Mg<sub>3</sub>NiPt<sub>2</sub>Sn<sub>3</sub> in I-4m2; r2SCAN, for the best-conducting or the mean polarisation (remark: above a zero of ε1 at 2.95 eV that is too damped to count); energy of the lowest plasmon for the best-conducting or the mean polarisation 14.85 eV
CaDyS<sub>2</sub> in Fd-3m, wavelength: 555, thickness: 200; PBEsol, for the best-conducting or the mean polarisation; energy of the lowest plasmon for the best-conducting or the mean polarisation 2.07 eV